DFT results

As measured, AlN (P63mc) has a zone-centre LO phonon of 890 cm⁻¹ (hexagonal, single crystal, A1, infrared spectroscopy). aluminum nitride was studied in r²SCAN+D3 (remark: the highest of several in any direction), where its ωLO(Γ) equals 934 cm^-1.
Within HSE06, iron(II) bromide [P-3m1] (geometry optimized with r2SCAN) (remark: on the structure from r²SCAN, of the electrons alone, at long wavelengths) is found to have a real part of the refractive index of 1.93 and a double refraction of 0.251.